crystal, symmetry, case, theory, remark, result
[NiCl₃(H₂O)₃] in water, -, "octahedral, doublet", ωB97M-V/SMD//B3LYP-D4 with 12 explicit outer waters, spin-contaminated, total IAO charge on the outer water molecules 0.25 e
ZrCu2P2, P-3m1, -, r2SCAN + Boltzmann transport with electron-phonon scattering, this method missed its lab check on Hall coefficients for a constant mean free path, weak-field ordinary Hall coefficient at 295 K with the magnetic field along the a axis -3.72 ×10⁻¹⁰ m³/C; ordinary part of the weak-field Hall coefficient at 295 K for H//c (RH < 0 if electron-like) 26.4 ×10⁻¹⁰ m³/C; direction-averaged ordinary low-field Hall coefficient RH at 295 K (negative for electrons) 6.30 ×10⁻¹⁰ m³/C; phonon-limited μH at 295 K (from directional averages) 28 cm² V⁻¹ s⁻¹
amorphous In-Ga-Zn-O (In:Ga:Zn = 1:1:4), -, "O atom (bonded to 4 Zn; 3.05 Å from the defect) at an O vacancy (charge +2; the missing O was bonded to 4 Zn; nearest metals Zn at 2.0 Å, Zn at 2.1 Å, Zn at 2.2 Å, Zn at 2.8 Å and Zn at 3.3 Å)", DFT (r2SCAN), such values missed their lab check; a learned potential made the glass, nuclear quadrupole coupling constant C_Q of ¹⁷O 2.63 MHz; asymmetry parameter η of the electric field gradient tensor 0.45
an interstitial O2 molecule in amorphous In-Ga-Zn oxide (In:Ga:Zn = 3:1:2), -, "at a site beside a void where it rests at charge 0 as a triplet O2 molecule, with O bonded to Zn at 2.48 Å, and O bonded to In at 2.46 Å", hybrid DFT (HSE06), "a learned potential made the glass; not checked against measurements, and a related check on crystals missed; one site in one model", effective correlation energy U 0.24 eV
"disordered RuO2 layer on Ru(0001), with 3.8 OH per nm² (a model of ruthenium's native oxide)", -, "reaction O-H* + Ru(tmm)(CO)3 → O-Ru(CO)3(tmm·H)* (Ru(tmm)(CO)3 = tricarbonyl(trimethylenemethane)ruthenium) at a full inhibitor layer of bis(dimethylamino)dimethylsilane (bound by SiMe2(NMe2)2 + H* → SiC4H12N* + C2H7N; 1.9 per nm²), less one molecule per cell,, 1.57 nm² cell", r2SCAN+rVV10, "not checked against measurements; from a constrained structure, not a true saddle; one patch of a glass that a learned potential made; the true top may be higher", "ETS relative to the separated reactants 0.03 eV; transition-state energy relative to the adsorbed state 0.96 eV; ΔE‡ shift of the TS level by the inhibitor (inhibited − uninhibited, best site on each) 0.12 eV"
the gas-phase reaction Si(CH3)3(NHSi(CH3)3) + Si(OH)3(Si(OH)3) → Si(CH3)3(Si(OH)3) + Si(CH3)3(NHSi(OH)3), -, "second reactant: a molecular model of an oxygen vacancy, which is an Si-Si bond; surface modeled: silica", ωB97X-D3(BJ), -, Si-Si distance (new bond in the first product) 2.32 Å; Si-Si Mayer bond order (new bond in the first product) 0.89; Hirshfeld (stockholder) charge on the silicon atom at the site of reaction in the first product 0.29 e; distance between the newly bonded Si and N atoms in the second product 1.70 Å; Mayer bond index for the Si-N bond formed in the second product 1.16; Hirshfeld atomic charge of silicon at the reaction centre in the second product 0.54 e
L12 TiIr3, Pm-3m, r2SCAN structure, HSE06 + Boltzmann transport with a constant mean free path, not checked against measurements, three-axis average of the transverse orbital MR at a field-mean free path product of 100 T nm 0.76 %; three-axis average of the transverse orbital MR at a field-mean free path product of 1000 T nm 26 %; three-axis-averaged longitudinal orbital magnetoresistance at Bλ = 100 T·nm 0.23 %; three-axis-averaged longitudinal orbital magnetoresistance at Bλ = 1000 T·nm 6.5 %
cubic Cu, "Fm3̄m, No. 225", "vacancy-mediated zinc diffusion on the copper sublattice, path: the lowest for long-range travel", RPBE, a rival form or path lies close; the same calculation in PBEsol missed its lab check, "lowest principal component of the activation elastic dipole tensor, transition state minus the orientation average of the ground state (positive if the crystal expands) -0.6 eV; intermediate principal value of the saddle-point elastic dipole tensor relative to the orientation-averaged ground state (positive = expansive) -0.1 eV; ΔP_max, largest principal elastic dipole of the transition state after subtracting the orientation-averaged ground-state dipole (positive for dilatation of the crystal) 5.1 eV"
gas-phase oxidative addition Rh(C2H4)(acac) + SiH4 → RhH(C2H4)(SiH3)(acac), -, acac: acetylacetonate, PW6B95-D3(BJ)//ωB97X-D3(BJ), the same calculation in ωB97M-V missed its lab check on transition metals' reaction enthalpies; the bond is only partly broken in the product, H(products) − H(reactants) at 298 K -145.0 kJ mol⁻¹
cyclo[C(CH2CH3)(SiCl2)CHCHCHCH] adsorbed on Ni/Si-terminated NiSi(111), -, -, r2SCAN+rVV10//rev-vdW-DF2, the same calculation in rev-vdW-DF2 missed its lab check, "ΔE_form (ref. CH₄(g), SiH₄(g), HCl(g), H₂(g)) 3.82 eV"
"polar orthorhombic (Pca2_1) Hf₀.₅Zr₀.₅O₂, Sn on 6.25% of cation sites, uncompensated O vacancies on 1.56% of O sites", -, "stress-free, one quasi-random Hf15Zr15Sn2O63 cell, single domain, axis 1 the long one and 3 along the polarization as counted from fluorite", hybrid DFT (HSE06), not checked against measurements, elastic constant C11 309 GPa; elastic constant C22 383 GPa; elastic constant C33 378 GPa; elastic constant C23 119 GPa; elastic constant C13 79 GPa; elastic constant C12 114 GPa
"SiClN(CH₃)₂* → N(CH₃)₂* + SiCl* on Si-terminated RhSi(011) (MnP-type, b < a < c)", -, -, harmonic transition-state theory on optB88-vdW//rev-vdW-DF2, the same calculation in rev-vdW-DF2 missed its lab check on barriers, log10 k_fwd (s⁻¹) at 200 °C 7.4; log10 k_fwd (s⁻¹) at 300 °C 8.5; log10 k_fwd (s⁻¹) at 400 °C 9.3